First-principles data

Al2PBi (I-42d), +3% uniaxial strain along [001], other dimensions held / DSH / calculated smallest valence-to-conduction band gap at the same k-point 1.588 eV